First-principles data

| crystal | system | method | remark | electron affinity [eV] |
|---|---|---|---|---|
| zincblende tin carbide | (110) facet, H-terminated 8.9 Å slab | DFT-LDA | - | 2.92 |
| HfZrSeO5 | free-standing 2D crystal | DFT-LDA | doubtful | 4.29 |